Simulation summary

According to DFT-LDA, monoclinic In₂Y₄O₉ (Cm) (remark: doubtful: it includes the strain energy of another functional's geometry) has a mixing energy relative to Y₂O₃ and In₂O₃ in the C2/m structure of 33.64 meV atom⁻¹.